Simulation summary

r2SCAN predicts that CuOSY (space group P4/nmm, tetragonal) has a net magnetic moment of 0.00 μB/atom.

r2SCAN+rVV10 predicts that the Eu-Cu-Sn compound EuCuSn (space group P6₃/mmc, hexagonal) has a formation energy of -0.51 eV/atom.

r2SCAN gives Ruddlesden-Popper Mo₂O₇Sr₃ a density of 5.78 g/cm³, an energy above competing phases of 0 meV/atom, a cohesive energy of 5.75 eV/atom and a states at Fermi level of 0.31 per eV per atom.

r2SCAN+U predicts that lithium metagallate (LiGaO₂) (space group Cmc2₁, orthorhombic) has a net magnetic moment of 0.00 μB/atom.

r2SCAN gives EuO₄Sb (space group P2₁/c, monoclinic) a volume of 12.7 Å³/atom.

HSE06 gives Bi₃HO₄S (space group Cmc2₁, orthorhombic) a computed least direct gap of 2.37 eV.

r2SCAN+U fit to orders, Monte Carlo gives MnTcO₃ (manganese technetium oxide) (space group R32, rhombohedral) a Néel temperature by the fit to orders of 435 K.

PET-MAD, by classical dynamics at 300 K predicts that molybdic anhydride (MoO₃) (space group P6₃, hexagonal) (temperature: 1200) has a linear thermal expansion at 300 K in dynamics under a universal potential of 7.1 10⁻⁶/K.